Computed values

polar o-phase (Pca21) Hf<sub>0.5</sub>Zr<sub>0.5</sub>O<sub>2</sub> (001) film with 6 layers of metal ions and vacuum on both sides, polar axis c, Hf and Zr in alternate planes, 1×2 cell, with 2 × (OH⁻ added on the positive face and H⁺ added on the negative face), doped with 1 Ta for Hf and 1 N for O per 53 Å² cell, dopants in the outermost cation layer at the polarization's positive face
functional: r²SCAN+rVV10
remark: not checked against measurements; includes a lasting rearrangement of the host
doping energy with monoclinic TaON as Ta reservoir and monoclinic HfO<sub>2</sub> as product phase: -0.923 eV per Ta